Computed values

| Crystal | Symmetry | System | experimental value | Theory | Remark | Computed band-gap energy [eV] |
|---|---|---|---|---|---|---|
| naquite (FeSi) | - | at p = 8 GPa | FeSi (B20, P213) at ambient pressure: band gap 0.05 eV (at low temperature, approximate) | PBE0 | - | 1.95 |
| Ag4CuAuTa2Te8 | I-4m2, #119 | - | - | DFT-HSE06 | - | 1.86 |
| Ir4MgZnHf2 | I4/mmm, #139 | - | - | DFT-HSE06 | - | 0.00 |
| SrO2 | I4/mmm, #139 | uniaxial [100] strain of +1% | - | DFT-HSE06 | - | 4.54 |
| TlPbGeO3F | P-6m2, #187 | - | - | DFT (LDA) | - | 1.95 |
| TaPt6Pb | Amm2, #38 | biaxial ε_∥ = -1%, (100) plane | - | DFT-HSE06 | - | 0.00 |
| y-Y2Si2O7 | - | biaxial ε_∥ = +1%, (010) plane | - | DFT-HSE06 | - | 7.01 |
| MgVCo4Ga2 | P4/mmm, #123 | lattice fixed to that of MgVRh4Ga2 | - | DFT-r2SCAN | doubtful | 0.00 |
| CdSnSe | R3m, #160 | - | - | DFT-PBEsol | - | 0.00 |
| Cd3Be2Se4Te | Imm2, #44 | - | - | DFT-HSE06 | - | 1.56 |
| Fe3C | P6_322, #182 | (0001) plane strained biaxially by -2.25%, remaining dimensions unchanged | unstrained Fe3C (Pnma): band gap 0 eV (a metal, no gap) | DFT (LDA) | - | 0.00 |
| In2AlGaS4 | P1, #1 | - | - | DFT-PBEsol | - | 0.29 |
| SnZrO3 | P4mm | +1% uniaxial strain along [110], other dimensions held | - | DFT-PBEsol | - | 1.25 |
| B2 ScP | - | - | ScP (Fm-3m): band gap 1.1 eV (p to d gap) | DFT-HSE06 | - | 0.00 |
| V2S5 | Pmmn, #59 | - | - | MVS | - | 0.72 |
| Sc2Al3SiGe | P-1, #2 | biaxial ε_∥ = +1.5%, (001) plane | - | HSE03 | - | 0.00 |
| CaO2 | I4/mmm, #139 | at p = 4 GPa | - | GLLB-SC | - | 5.71 |
| RuIrNi4Si6 | Pmm2, #25 | - | - | DFT-r2SCAN | - | 0.00 |
| Al5Ga3P4As4 | P1, #1 | -4.5% strain along [100], no Poisson relaxation | - | DFT-HSE06 | - | 0.00 |
| Zr3O | P6322 | - | - | DFT-HSE06 | - | 0.00 |
| KBrCl6 | C2/m, #12 | strained +1.5% in shear between [100] and [010] | - | DFT-PBEsol | doubtful: it relaxed to a cell whose proportions differ from the given one's by over 8% | 1.77 |
| W4Ir2PtAg | Pmm2, #25 | biaxial ε_∥ = +1%, (001) plane | - | r²SCAN-L | - | 0.00 |
| KYbBr3 | Pm-3m, #221 | (111) plane strained biaxially by +1.5%, remaining dimensions unchanged | - | DFT-HSE06 | 4f levels left out | 5.01 |
| Hf3Zr3FeSb2 | P-62m, #189 | - | - | mBEEF | - | 0.00 |